| Formula | System | Theory | Remark | Lower-limit uptake-rate ratio of bare germanium to SiO2 at 400 °C (log10 scale) | Lower-limit uptake-rate ratio of bare germanium to SiO2 at 500 °C (log10 scale) | Lower-limit uptake-rate ratio of bare germanium to SiO2 at 600 °C (log10 scale) | Upper limit of the log10 uptake rate ratio, bare Ge vs. SiO2, at 400 °C | Upper limit of the log10 uptake rate ratio, bare Ge vs. SiO2, at 500 °C | Upper limit of the log10 uptake rate ratio, bare Ge vs. SiO2, at 600 °C |
|---|---|---|---|---|---|---|---|---|---|
| bare Ge(100), with buckled dimers (p(2×2)) versus amorphous SiO2 with 4.1 OH per nm² | initial uptake of SiHCl3 with no inhibitor, precursor at 10 Pa | transition-state theory on rev-vdW-DF2//r2SCAN+rVV10 (no better than guessing on published processes) | this method missed its lab check on sticking probabilities; first steps on ideal surfaces, not a film's selectivity; one patch of a glass that a learned potential made; the limits are for a further step that takes 1 s or no time; the slab has a lower form; this approach missed its lab check on selectivity | 1.3 | -0.2 | -1.3 | 3.1 | 2.9 | 2.8 |